Calculated properties

Calculations on zinc-doped SiGe (F-43m) with a dopant concentration of 3.7×10²⁰ atoms/cm³ (1.56% of the germanium replaced) (ordered-alloy model without spin-orbit coupling, periodic arrangement of neutral dopant atoms, undoped bulk r2SCAN cell dimensions) with LAK on r2SCAN geometries (remark: the same calculation in HSE06 missed its lab check) yield an optical effective mass m*_opt (undoped host, rigid bands, same hole concentration) of 0.334 m₀ and a rigid-band unscreened plasma energy of the pristine host at equal hole density of 1.74 eV. With r2SCAN+rVV10, we obtain for a free-standing (011) slab of polar orthorhombic (Pca21) ZrO₂ with 8 cation layers (polar axis: c, biaxial strain: -1.5%, adsorbates: none) (remark: not checked against measurements; it may have no barrier to the lower form; only metastable; the k-mesh can miss a band edge) an electron affinity from the bulk CBM at the positive polar surface of 1.21 eV and an electron affinity from the bulk CBM at the negative polar surface of 2.99 eV. Calculations on the CoSi₂(111) surface reaction CoH(PF₃)₄* → Co(PF₃)₄* + H* (Si-terminated slab, 6.1 at./nm² of preadsorbed Si) (surface cell area 1.49 nm²) with RPBE//rev-vdW-DF2 (remark: this method puts whole depositions too far uphill; the surface itself rearranges) yield an energy of reaction with all species adsorbed separately of -0.89 eV. Calculations on gaseous MgH(NEt2) (name: (diethylamido)hydridomagnesium) with G0W0@ωB97X-D3(BJ)//ωB97X-D3(BJ) (remark: not checked against measurements) yield a vertical ionization energy from occupied level 8 (counted from the HOMO, degenerate levels as one) of 13.9 eV, a vertical ionization energy from occupied level 9 (counted from the HOMO, degenerate levels as one) of 14.6 eV, a vertical ionization energy from occupied level 10 (counted from the HOMO, degenerate levels as one) of 15.3 eV, a vertical ionization energy from occupied level 11 (counted from the HOMO, degenerate levels as one) of 15.8 eV, a vertical ionization energy from occupied level 12 (counted from the HOMO, degenerate levels as one) of 15.9 eV and a vertical ionization energy from occupied level 13 (counted from the HOMO, degenerate levels as one) of 19.0 eV. With PBEsol on HSE06 geometries, we obtain for Fe on Ga's site next to Sn on Ga's site in wurtzite GaN (P63mc) (charge +1, spin 5/2, about Cs symmetry, nucleus: Ga with 4 N at 1.92 to 1.97 Å, 3.23 Å from the atom with the most spin, mean of 2 alike) (remark: the sign means little, as η is near 1) a nuclear quadrupole coupling constant (NQCC) of gallium-69 of 8.98 MHz. Calculations on hexagonal Zr (No. 194) (pure shear stress on the (0001) plane in the [2-1-10] direction) with GGA-PBEsol (remark: not checked against measurements) yield a γ_eng at τ_peak of 15.2 %. Calculations on the second transition state in the aqueous cleavage of the Si-H bond of SiH-H on an edge of a ten-atom cage cut from silicon and capped with H, as on a (100) face (a cluster model of silicon) by HF2⁻ (3 further explicit waters, etchant at 1 mol/L, associative path; at this point: Si-H breaks and H transfer) with B3LYP-D4/C-PCM yield an imaginary frequency (absolute value) of 373 cm^-1. With rev-vdW-DF2, we obtain for adsorbed OOH on Ir(111) (cyclopentadienyl precoverage 1.9 nm⁻²) (surface cell area 1.61 nm²) (remark: an adsorbed state may be short-lived; the layer has a lower arrangement that the search missed) a q_Bader(ads) of -0.50 e, an adsorbate-induced work function change of 0.23 eV and a highest harmonic vibrational frequency of the adsorbate of 3187 cm^-1.